First-principles data

r2SCAN+rVV10 gives RbAsS6 (Pc) (no spin) a density of 2.64 g/cm³ and a cohesive energy of 3.15 eV/atom. r2SCAN+rVV10 predicts that the (201) surface of MgRhSb (Pnma) has a surface energy of 1.13 J/m2. r²SCAN gives RbGa4O(OH)3F8 (Cm) a formation energy of -2.32 eV/atom. r2SCAN+rVV10 gives ZrTaOs2(331) (Fm-3m) a surface energy of 2.60 J/m2. HSE06 gives ordered Ga0.5Al0.5Te (P-6m2) a calculated band gap of 1.08 eV. r2SCAN+rVV10 predicts that Sr2Pt2In(11-1) (C2/c) has a work function of 3.06 eV. HSE06 predicts that Ag2Te3O8 (P21/c) has a calculated least direct gap of 3.21 eV and a calculated band gap with spin-orbit coupling of 3.16 eV. r²SCAN predicts that LiNi2Al (Fm-3m) has a largest atomic moment of 0.19 μB, a magnetisation of 0.08 T, a size of the spin polarisation at Fermi level of 40 % and a lead of parallel spins over the best other order of 5 meV per magnetic atom. r²SCAN predicts that ZrPd2 (I4/mmm) has a net magnetic moment of 0.00 μB/atom. r²SCAN gives Tb2MgNi9Zn3B3 (P6/mmm) a density of 8.17 g/cm³, an energy above competing phases of -46 meV/atom and a states at Fermi level of 0.35 per eV per atom. r²SCAN gives Mo2OsB2 (P4/mbm) a shear modulus of 141 GPa and a Young's modulus of 372 GPa. r²SCAN gives MgPt3B2 (P6222) a volume of 13.0 Å³/atom.